[hybrid DFT (HSE06)] Ge substituting for Si at the type-A CoSi2(111)/Si(111) interface, 1.95×10¹⁴ cm⁻² (remark: an idealized interface; the same calculation in r2SCAN failed its lab check): Schottky barrier height change for electrons relative to the clean interface = 0.01 eV
[hybrid DFT (HSE06)] CoSi2(001)/Si(001) contact with a half-monolayer Co interface layer and Y dopant on the interfacial Co site, 1.69×10¹⁴ cm⁻² (remark: another sort of site lies lower; the contact is strongly strained; a lone dopant may differ; an idealized interface; the same calculation in r2SCAN failed its lab check): energy of segregation to the interface from within CoSi2 = -3.69 eV
[hybrid DFT (HSE06)] oxygen on an interstitial interface site of a NiSi(001) film on Si(001), 1.12×10¹⁴ cm⁻² (remark: another sort of site lies lower; an idealized interface; the same calculation in r2SCAN failed its lab check): Schottky barrier height change for electrons relative to the clean interface = 0.00 eV
[DFT (r2SCAN)] substitutional N on the Si site at the TiSi(111)/Si(001) interface, 1.12×10¹⁴ cm⁻² (remark: another sort of site lies lower; an idealized interface; this method failed its lab check): Schottky barrier height change for electrons relative to the clean interface = 0.07 eV
[r2SCAN+rVV10] Lu2Sn2O7(110) (Fd-3m)/GdGaO3(100) (Pnma): work of separation (WoS) = 1.32 J/m^2, shortest film–substrate distance = 2.01 Å, interface dipole potential = -0.16 eV
[a dielectric-dependent hybrid + spin-orbit coupling] CaHfO3/YSc0.75Lu0.25O3 heterostructure (substrate: YSc0.75Lu0.25O3(001)): barrier height for holes going from CaHfO3 to YSc0.75Lu0.25O3 = -0.759 eV, calculated bandgap of CaHfO3 = 6.716 eV, calculated bandgap of YSc0.75Lu0.25O3 = 6.501 eV
[r2SCAN with HSE06 band edges] ZnSe(001)–Hf interface (remark: this method failed a lab check: a barrier's change between two contacts on one III–V crystal; this method failed a lab check: a barrier's change between two nitrides or other such compounds on Si or Ge): φBn = 1.02 eV, φBp = 1.27 eV
[r2SCAN+rVV10] TaSi2(10-10) (P6_422)/Pd2Si(10-10) (P-62m): work of separation (WoS) = 3.34 J/m^2, shortest film–substrate distance = 2.26 Å, contact potential difference = -1.00 eV
[r2SCAN+rVV10 with HSE06 band edges] TaRu(101) (P4/mmm)/ZnSb2O6(100) (P4_2/mnm) (remark: this method failed a lab check: a barrier's change between two metals on one substrate): φBn = -0.60 eV, φBp = 3.41 eV
[r2SCAN+rVV10] SrMg2N2(0001) (P-3m1)/KHgF3(100) (Pm-3m): work of separation (WoS) = 2.54 J/m^2, shortest film–substrate distance = 1.87 Å, interface dipole potential = -1.28 eV
[r2SCAN+rVV10 with HSE06 band edges] HfN(100) (Fm-3m)/CuAlO2(01-12) (R-3m) (remark: this method failed a lab check: a barrier's change between two metals on one substrate): φBn = 0.89 eV, φBp = 2.61 eV
[r2SCAN+rVV10] PrAlO3(01-12) (R-3c)/Th2N2Te(101) (I4/mmm): shortest film–substrate distance = 2.17 Å
[r2SCAN+rVV10] ZrO2(100) (Pca2_1)/Sb2Te3(0001) (R-3m): work of separation (WoS) = 0.35 J/m^2, shortest film–substrate distance = 3.08 Å, interface dipole potential = 0.58 eV
[HSE06 + spin-orbit coupling] Zn0.125Cd0.875Se/Zn0.5Cd0.5Se on InP(001): barrier height for electrons going from Zn0.125Cd0.875Se to Zn0.5Cd0.5Se = 0.272 eV, barrier height for holes going from Zn0.125Cd0.875Se to Zn0.5Cd0.5Se = 0.077 eV, calculated bandgap of Zn0.125Cd0.875Se = 1.401 eV, calculated bandgap of Zn0.5Cd0.5Se = 1.751 eV
[r2SCAN+rVV10 with HSE06 band edges] Fd-3m ZnGa2O4(110) on F-43m TiNiSn(110): barrier height for holes going from ZnGa2O4 to TiNiSn = -2.90 eV, barrier height for electrons going from TiNiSn to ZnGa2O4 = 0.92 eV
[r2SCAN+rVV10] TaC(100) (Fm-3m)/InSb(110) (F-43m): shortest film–substrate distance = 2.66 Å, interface dipole potential = -0.74 eV
[r2SCAN+rVV10 with HSE06 band edges] GeF2(100) (P2_12_12_1)/Ba2TiO4(10-1) (P2_1/c) stack: barrier height for holes going from GeF2 to Ba2TiO4 = -0.05 eV, barrier height for electrons going from Ba2TiO4 to GeF2 = -0.67 eV
[DFT (r2SCAN)] Mo(In) alloy at 750 K: Gibbs free energy of grain boundary segregation = -0.892 eV, solute segregation energy at the strongest trapping site = -1.208 eV, volume change per dissolved impurity atom = 3.894 Å3
[r2SCAN+rVV10 with HSE06 band edges] Nb2AlC(0001) (P6_3/mmc)/MoTe2(0001) (P6_3/mmc) (remark: this method failed a lab check: a barrier's change between two metals on one substrate): φBn = 0.41 eV, φBp = 0.80 eV
[DFT (r2SCAN)] substitutional P on the As site at the In0.5Al0.5As/In0.5Ga0.5As(001) interface, 0.72×10¹⁴ cm⁻²: energy of segregation to the interface from within In0.5Ga0.5As = -0.06 eV, energy of segregation to the interface from within In0.5Al0.5As = 0.00 eV, band offset shift (In0.5Al0.5As − In0.5Ga0.5As) = 0.00 eV
[r2SCAN+rVV10] MgPd(111) (Pm-3m)/WSe2(0001) (P6_3/mmc) (remark: this method failed a lab check: work of separation): work of separation (WoS) = 0.88 J/m^2
[r2SCAN with hybrid band edges] 4H-SiC channel with an a-Lu0.6Y0.4O1.29N0.14 dielectric (remark: a learned potential made the glass): valence-edge offset (barrier for holes) = 1.163 eV
[r2SCAN+rVV10] Ta(110) (Im-3m)/ZrOS(110) (P2_13) (remark: this method failed a lab check: work of separation): work of separation (WoS) = 2.53 J/m^2
[HSE06 + spin-orbit coupling] CdTe/Cd0.125Mg0.875Te heterostructure (substrate: CdTe(001)): barrier height for electrons going from CdTe to Cd0.125Mg0.875Te = 0.810 eV, barrier height for holes going from CdTe to Cd0.125Mg0.875Te = 0.563 eV, calculated bandgap of CdTe = 1.266 eV, calculated bandgap of Cd0.125Mg0.875Te = 2.640 eV
[r2SCAN+rVV10] LaMg(100) (Pm-3m)/Sr2NI(10-11) (R-3m): shortest film–substrate distance = 2.36 Å, interface dipole potential = 0.53 eV
[DFT (r2SCAN)] interface of β-Si3N4 on Si(111) (remark: an idealized interface; this method failed its lab check): barrier height for holes going from Si3N4 to Si = -1.01 eV, barrier height for electrons going from Si to Si3N4 = 3.31 eV
[r2SCAN+rVV10] Pnma GeSe(100) on I-42d AgInSe2(110): work of separation (WoS) = 0.31 J/m^2, shortest film–substrate distance = 2.87 Å, interface dipole potential = -0.45 eV
[r2SCAN with HSE06 band edges] F-terminated diamond(100)–Au2Ga interface (remark: this method failed its lab check): φBn = 1.52 eV, φBp = 3.77 eV
[r2SCAN+rVV10] P31c Ge3N4(10-10) on P21/m TiS3(001): work of separation (WoS) = 0.58 J/m^2, shortest film–substrate distance = 2.38 Å, interface dipole potential = 0.87 eV
[r2SCAN+rVV10] Fe2B(101) (I4/mcm)/Ca2GeO4(100) (Pnma) (remark: this method failed a lab check: work of separation): work of separation (WoS) = 1.20 J/m^2
[DFT (r2SCAN)] GaN channel with an a-Zr0.9La0.1O1.19N0.51 dielectric (remark: a learned potential made the glass): mass density of the insulator = 5.491 g cm⁻³, optical dielectric constant of the insulator = 5.517
[r2SCAN+rVV10] Nb2O5(111)–Ir(001) interface: separation between the metal and substrate slabs = 1.82 Å